Calculated properties

ZrTiH2 (Pmmm), +2% uniaxial strain along [010] by PBEsol -> density of electronic states g(E) within roughly 0.2 eV on either side of the Fermi level 0.594 states/eV per atom, ⟨v$_F$⟩ 2.840 10⁵ m/s, strain energy per atom 1.567 meV atom⁻¹, uniaxial tensile stress (negative in compression) 2.469 GPa
CoCuGaSb (Pmc2$_1$) by PBEsol -> density of electronic states g(E) within roughly 0.2 eV on either side of the Fermi level 0.336 states/eV per atom
Fe$_2$SeTe (P3m1) by PW91 -> density of electronic states g(E) within roughly 0.2 eV on either side of the Fermi level 1.355 states/eV per atom, ⟨v$_F$⟩ 1.161 10⁵ m/s, maximum site-projected spin moment 2.668 μB
B$_3$In$_3$Sc (R3m) by revPBE -> density of electronic states g(E) within roughly 0.2 eV on either side of the Fermi level 0.395 states/eV per atom